{"compound": "CrMn₂V₈", "space_group": "C2/m", "method": "r²SCAN", "Bader partial charge averaged over V sites [e]": 0.23, "Bader partial charge averaged over Cr sites [e]": -0.62, "Bader partial charge averaged over Mn sites [e]": -0.63}
{"compound": "CaF₄Ni", "space_group": "C2/c", "method": "HSE06", "calculated Eg (direct) [eV]": 6.40}
{"compound": "Ni₄Sn₂Y₃", "space_group": "C2/m", "method": "r²SCAN", "absorption cross section per unit volume of a small sphere in water from 400 to 700 nm [μm²/μm³]": 21, "absorption cross section per unit volume of a small sphere in water from 700 to 1350 nm [μm²/μm³]": 6.4}
{"compound": "C₂CeCo", "space_group": "Cc", "method": "r²SCAN", "Bader partial charge averaged over Ce sites [e]": 1.68, "Bader partial charge averaged over Co sites [e]": 0.18, "Bader partial charge averaged over C sites [e]": -0.93}